Computed values

Crystal  System  Functional  Remark  Surface energy [J/m2]
CsCl-type ScRh  (110) face, slab thickness = 13.5 Å  DFT (LDA)  doubtful: it includes the strain energy of another functional's geometry  1.88
vanadium(IV) oxide(R)  (001) face, slab thickness = 4.3 Å  PET-OMat-S (machine-learned potential)  -  1.67